Computed values

Task: estimate the RPBE result for adsorbed H$_{2}$Se on clean CoSi$_{2}$(111) with a Si–Co–Si triple layer as the outermost layer (not dissociated, surface concentration 0.91E14 cm-2) (remark: at best metastable, as a reacted form is lower in r2SCAN+rVV10).
Answer: d$_{min}$(Se_ads-Co_surf) 2.44 Å